{"formula": "HfO2(001) (monoclinic, clean surface)", "case": "Si atom (in F3Si; bonded to 3 F, and to O of the surface) of reacted SiF4 (split into F3Si (on Hf and O) and F (on Hf)), surface coverage 0.95 nm⁻²", "xc": "r2SCAN+rVV10", "remark": "the surface is metastable, as it has a lower form; other products may be lower", "smallest bond length d(Si–F) [Å]": 1.55, "max. Si-F bond distance [Å]": 1.62, "d(Si–O_surf) [Å]": 1.59, "height z (z = 0 at the top heavy atom of the adsorbate-free surface) [Å]": 1.4}